Computed values

Ge1 Rh2 Si1 Y1 in P4/nmm, No. 129 was studied in r2SCAN, where its incompressibility equals 162 GPa.

Within r2SCAN, Si1 Ta1 V1 in Pnma, No. 62 is found to have an incompressibility of 221 GPa.

Hf1 Ru1 Ti4 in C2/m, No. 12 was studied in r2SCAN, where its incompressibility equals 139 GPa.

In6 Pt4 Sr1 in I-42m, No. 121 was studied in r2SCAN, where its incompressibility equals 102 GPa.

Within r2SCAN, S1 Se2 Zr2 in C2/m, No. 12 is found to have an incompressibility of 78 GPa.

Within r2SCAN+rVV10, Cr2 Pd1 Te6 in P-31m, No. 162 is found to have an incompressibility of 39 GPa.

Co3 F4 O2 in P-1, No. 2 was studied in r2SCAN+U, where its incompressibility equals 128 GPa.

Ca1 Cu1 Ge2 Ir1 in I-4m2, No. 119 was studied in r2SCAN, where its incompressibility equals 105 GPa.

Al1 Rh2 Zn1 in Pmma, No. 51 was studied in r2SCAN, where its incompressibility equals 205 GPa.

Within r2SCAN, Mg1 Rh5 Zr4 in P4/mmm, No. 123 is found to have an incompressibility of 156 GPa.

Within r2SCAN, TaRhIrZn in I-4m2 is found to have an incompressibility of 256 GPa.

Within r2SCAN, Bi2 In8 Zn1 in Immm, No. 71 is found to have an incompressibility of 39 GPa.

Within r2SCAN, Ba3Gd4O9 in R3 is found to have an incompressibility of 105 GPa.

La2ScPd4Si3 in P-4m2 was studied in r2SCAN, where its incompressibility equals 115 GPa.

Within r2SCAN, As2 Mn1 Na3 in Ibam, No. 72 is found to have an incompressibility of 22 GPa.

Ba2Sr2Au3 in I213 was studied in r2SCAN, where its incompressibility equals 28 GPa.

Within r2SCAN, Co1 Mg2 Zn3 in R-3m, No. 166 is found to have an incompressibility of 80 GPa.

Within r2SCAN, LiC2O2 in C2/m is found to have an incompressibility of 44 GPa.

As1 La4 Se2 Te1 in P2/m, No. 10 was studied in r2SCAN+rVV10, where its incompressibility equals 70 GPa.

Cr1 H6 K3 O6 in R-3c, No. 167 was studied in r2SCAN+U, where its incompressibility equals 32 GPa.

Si1 V2 in Pnma, No. 62 was studied in r2SCAN, where its incompressibility equals 202 GPa.

Ba8 O2 Pt1 in C2/m, No. 12 was studied in r2SCAN+rVV10, where its incompressibility equals 11 GPa.

Within r2SCAN, Zr2CoP in Amm2 is found to have an incompressibility of 148 GPa.

CaIrIn2 in Pnma was studied in r2SCAN, where its incompressibility equals 80 GPa.

Ga1 Pt1 Sc1 in Pnma, No. 62 was studied in r2SCAN, where its incompressibility equals 135 GPa.

Within r2SCAN, Pd2 Ti3 in P4/mmm, No. 123 is found to have an incompressibility of 152 GPa.

Within r2SCAN, Mn2Pd8Sn in C2/m is found to have an incompressibility of 160 GPa.

Ba6 F34 Mg11 in P-1, No. 2 was studied in r2SCAN, where its incompressibility equals 67 GPa.

Within r2SCAN+U, Mn1 O7 Y3 in C222_1, No. 20 is found to have an incompressibility of 156 GPa.

C7H6CuN5 in P2_1, No. 4 was studied in r2SCAN+rVV10, where its incompressibility equals 22 GPa.

Within r2SCAN, Ca3 Cu1 Zn3 in C2/m, No. 12 is found to have an incompressibility of 42 GPa.

Within r2SCAN+U, cubic CsFeO2 is found to have an incompressibility of 82 GPa.